Calculated properties

the Boltzmann equation for a metal (r2SCAN, scaled by Ziman's formula, with PBEsol's spin-orbit correction) gives HfZrAl5Si [Pmm2] (spin-orbit: if heavy) a phonon-limited resistivity at 77 K from the Ziman formula (r2SCAN, including any spin-orbit correction) of 1.40 μΩ cm.
r2SCAN gives Sc2GaS4 [C2/m] a ΔE_f of -1.76 eV/atom.